{"compound": "Zr2Si3", "space_group": "Pmmn", "system": "(111) surface", "method": "DFT (PBEsol)", "surface energy per unit area [J m⁻²]": 1.78}
{"compound": "Mg9Sb2PN3", "space_group": "P4/mmm", "method": "a search for surface states (r2SCAN)", "calculated energy range of the band gap covered by surface states [eV]": 0.46, "calculated extent of occupied surface states into the band gap [eV]": 0.00, "calculated intrusion of empty surface bands into the bulk gap [eV]": 0.46}